{"compound": "hexagonal gallium nitride", "system": "Al–Mn complex (Al_Ga–Mn_Ga), charge 0, spin 2, about Cs symmetry, nucleus: Ga with 4 N at 1.95 Å, 3.18 Å from the atom with the most spin, mean of 2 alike", "method": "PBEsol on HSE06 geometries", "remark": "the isotropic part lacks core polarization", "A_iso(⁶⁹Ga) [MHz]": 19.5, "b(⁶⁹Ga) (axial hf term, A∥ = a + 2b) [MHz]": 0.96}
{"compound": "monoclinic gallium oxide", "system": "Re substitutional on Ga (Re_Ga), charge +1, spin 3/2, on the Ga site with 6 O at a mean 2.00 Å, about Cs symmetry, nucleus: Ga with 4 O at 1.83 to 1.86 Å, 3.39 Å from the atom with the most spin, mean of 2 alike", "method": "HSE06", "remark": "the isotropic part lacks core polarization", "A_iso(⁶⁹Ga) [MHz]": 21.2, "b(⁶⁹Ga) (axial hf term, A∥ = a + 2b) [MHz]": 1.25}